Simulation summary

Crystal  Case  Theory  Remark  Core-level Pd 3d5/2 binding energy (from the Fermi level, calibrated to one measured line) [eV]  Core-level Pd 3d5/2 binding-energy shift (relative to the substrate's own line) [eV]  Initial-state part of the Pd 3d5/2 shift (relative to the substrate's own line) [eV]  Final-state (screening) part of the Pd 3d5/2 shift (relative to the substrate's own line) [eV]
bare Pd(111)  surface Pd atom (bonded to H and 9 Pd; level with the adsorbate-free surface's top heavy atom; one of 3 alike) beside the adsorbed product of the step H2O → OH* + H* (H2O dissociates at a bond to H), coverage 0.95 per nm²  r2SCAN ΔSCF on r2SCAN+rVV10 geometries  the product may have lower forms  335.07  -0.02  -0.27  0.25